Calculated properties

GGA-PBEsol run on PuAs in Fm-3m, (001) surface, 11.5 Å film finished: electron work function = 3.77 eV
GGA-PBEsol run on triclinic Nb₅Ta₈ in P1̄, (100) facet, 15.7 Å film finished: electron work function = 4.17 eV
optB88-vdW run on Au3In2Bi2 in C2/m, (001) surface, 11.5 Å film finished: electron work function = 4.03 eV
GGA-PBEsol run on orthorhombic Ag₃Au₄La₂ in Fmmm, (001) facet, 7.2 Å film (remark: doubtful) finished: electron work function = 3.89 eV
r2SCAN+rVV10 run on monoclinic NiMg₄O₅ in C2/m, (100) facet, 4.3 Å film (remark: doubtful) finished: electron work function = 4.24 eV
mTASK run on tetragonal PtCuSrGe₂ in I4̄m2, (100) facet, 12.9 Å film finished: electron work function = 3.11 eV
GGA-PBEsol run on Zr4AuAg in P4/mmm, (110) surface, 9.2 Å film finished: electron work function = 3.83 eV
LDA run on rhombohedral NbSrO₃ in R3̄c, (112̄0) facet, 11.4 Å film finished: electron work function = 2.76 eV
GGA-PBEsol run on InAgAu, slab cut parallel to the (001) plane, about 9 Å thick, with Sn for the outermost Au (remark: doubtful) finished: electron work function = 4.03 eV
MVS run on orthorhombic dimolybdenum nitride (Mo₂N) in Pmmn, (100) facet, 7.2 Å film finished: electron work function = 3.92 eV; vs expt.: Mo2N (phase not stated): work function 5.33 eV
HSE run on orthorhombic PtNbSi in Pnma, (110) facet, 4.9 Å film finished: electron work function = 4.79 eV
r²SCAN run on tetragonal Cu₂Rh₅Mn in I4/mmm, (100) facet, 9.4 Å film (remark: doubtful) finished: electron work function = 4.81 eV